DFT results

Compound & Case & Functional & Remark & Isotropic part of the 69Ga hyperfine tensor at the atom with the largest spin, charge state 0 [MHz] \\
\hline
H interstitial near where Al$_{2}$O$_{3}$ meets the (110) face of In$_{0.5}$Ga$_{0.5}$As & 0.3 Å into the amorphous Al2O3 from interface 2, the lower (110) face of In0.5Ga0.5As against Al2O3, bonded to 1 As at charge +1, bonded to 1 As at charge -1 & HSE06 hybrid DFT & one site in one model; this method missed its lab check & 3428.3 \\